At the DFT-HSE06 level, Hg2TaNbO6 in P1 shows a calculated smallest direct band-gap energy E<sub>g</sub>,dir of 4.17 eV, a calculated band gap including spin-orbit coupling of 3.77 eV, a volumetric mass density of 7.06 g/cm^3 and an energy relative to competing phases of 10 meV atom⁻¹.
According to AMSET without the carriers' screening of phonons (r2SCAN's bands fitted to HSE06's, with spin-orbit coupling), Cd<sub>2</sub>O<sub>8</sub>Te<sub>3</sub> in C2 has a POP share of the total electron scattering rate at 900 K (pure crystal) of 96 %, a best-to-worst-axis S²σ ratio at 900 K from AMSET, at the electron concentration that maximizes the best-axis S²σ of 3.1, an AMSET power factor at 900 K and optimal electron doping along the most favourable axis of 1.4 μW/(cm K²), an electron conductivity σ<sub>n</sub> at 900 K (10¹⁹ electrons/cm³, AMSET) of 1 S/cm and an electron drift mobility μ computed using AMSET at a carrier density of 10¹⁹ cm⁻³ and 900 K of 1 cm²/(V s).
According to DFT-r2SCAN, CoGa<sub>2</sub>V in Pnma has a calculated band gap of 0.00 eV.
At the r2SCAN+D4, with independent particles level, Mg2Hf2Te4IBr3 in P3m1 (gap: HSE06, wavelength: 193, period: 100, width: 30, height: 150) shows a thin-film refractive index (n) at λ = 193 nm of 2.25 and a k<sub>film</sub>(193 nm) of 1.18.
According to r2SCAN+rVV10, the (01-11) surface of W5Mo in P-3m1 has an electron work function of 4.32 eV.
According to r2SCAN+rVV10, a (611)-oriented surface of Bi<sub>3</sub>Sn<sub>4</sub> in I-43d has a surface energy of 0.46 J/m^2.
At the phonons alone in r2SCAN, at 300 K level, ScZrZnGa3Al10 in P4mm shows an electron MFP at room temperature from r²SCAN of 12.7 nm.
At the DFT-r2SCAN level, Mo<sub>3</sub>S<sub>8</sub>Te<sub>6</sub>W<sub>4</sub> in P-6 shows an ion-clamped dielectric constant (r²SCAN) of 12.44.
According to G₀W₀@r2SCAN, Pd<sub>3</sub>Ti in I4/mmm (start: r²SCAN) has an inelastic lifetime τ of 2 eV electrons in the G0W0 approximation of 4.8 fs, an electron inelastic mean free path λ at 2 eV in the G0W0 approximation of 1.0 nm, a G0W0 hole lifetime at 2 eV of 5.6 fs, a G0W0 hole inelastic mean free path at 2 eV of 1.4 nm and an electron inelastic mean free path λ at 5 eV in the G0W0 approximation of 1.3 nm.
At the DFT-r2SCAN level, a (10-10)-oriented surface of BiGaO<sub>5</sub>Y<sub>2</sub> in P-6m2 shows a surface energy of 0.94 J/m^2.
According to r2SCAN+rVV10, Ag<sub>2</sub>Se<sub>3</sub>Zn<sub>2</sub> in I-4m2 has an E<sub>form</sub> of -0.43 eV atom⁻¹.
At the r2SCAN+rVV10 level, KSeTl in P3m1 shows a volumetric mass density of 5.30 g/cm^3, an energy relative to competing phases of 29 meV atom⁻¹ and an atomization energy per atom of 2.84 eV atom⁻¹.